First-principles data

According to optB88-vdW, germanium monoxide (P4/nmm, tetragonal) has an effective mass of electrons of 0.48 m_0.

According to r2SCAN, Al2PN (P-4m2, tetragonal) (remark: doubtful) has a DOS near EF (about ±0.2 eV) of 0.044 states/eV per atom.

According to PBE, ordered W0.8Mo0.2N (P-6m2, hexagonal) ((0001)-plane biaxial strain: +1%) has a DOS near EF (about ±0.2 eV) of 0.538 states/eV per atom, a strain energy of 4.162 meV per atom and a mean in-plane normal stress in the tension-positive convention of 6.270 GPa.

At the WC level, RbNa5S6 (rubidium sodium sulfide) (Amm2, orthorhombic) (+3% biaxial (010) strain at constant perpendicular cell length) shows an effective mass of electrons of 0.39 m_0.

At the HSE06 level, Bi5Sb3 (R3m) (at 1.5 GPa) shows a theoretical band-gap energy of 0.00 eV.

At the MACE-MPA-0 (machine-learned potential) level, BaSrHf2O6 (P4/mmm) shows an atomic volume of 14.5 Å³/atom.

According to PBE+U, La3Cr5TiO14 (lanthanum chromium titanium oxide) (P321, trigonal) has a ΔEf of -2.83 eV/atom.

According to PBEsol, the Ir-Al compound IrAl (Pm-3m, cubic) (using the NiAl cell parameters) has a stiffness matrix element C44 of 222.8 GPa, a Voigt-Reuss-Hill Poisson ratio ν_VRH of 0.322, a longitudinal wave velocity of the polycrystalline aggregate of 6.572 km s⁻¹, a polycrystalline transverse sound velocity of 3.365 km s⁻¹ and an elastic-constant Debye temperature TD of 494.0 K.

According to LDA, PdNi3Si4 (palladium nickel silicide) (Pm, monoclinic) ((001)-plane biaxial strain: +2%) has a unit-cell edge length a of 5.312 Å, a unit-cell edge length b of 3.416 Å, a lattice parameter c of 5.526 Å, a density of 6.540 g/cm3, an avg. NN distance rNN of 2.291 Å and a shortest Si–neighbor distance in the first coordination shell of 2.231 Å.

According to WC, a sheet of PbO has a theoretical band-gap energy of 2.55 eV.

According to PBE, BaHfO2 (barium hafnium oxide) (R3m, rhombohedral) has a mean carrier speed at the Fermi energy of 1.922 10⁵ m/s.

At the rVV10 level, Ge3HfNb2O9 (P4mm, tetragonal) shows an atomic volume of 13.8 Å³/atom.